GFN1-xTB (tight binding) gives In2GaAlN4 in Pm an energy of mixing from Ga3AlN4 and In3AlN4 in the Pm structure of -60.09 meV/atom.